Compound	Space group	System	Theory	Formation energy E_f [eV]
In₅GaP₅As	Pmm2, no. 25	neutral P vacancy (V_P) (site 1 of 5), 24 atoms per supercell, pure elements as reference	PET-OMat-S (machine-learned potential)	2.05